Experiment gives Mg2GeO4 (Fd-3m) a density of 4.389 g/cm³ (spinel, single crystal, 298 K). Experiment gives Mg2GeO4 (spinel, Fd-3m) an optical gap of 5.1 eV (film, spectroscopic ellipsometry). Calculations on spinel magnesium orthogermanate with HSE06 yield a calculated smallest direct gap of 5.25 eV and a theoretical density of 4.39 g/cm³. Calculations on the (10-1) surface of Fe(NO3)2 (space group P21/c) with r²SCAN+U+rVV10 yield a specific surface energy of 0.4 J/m2.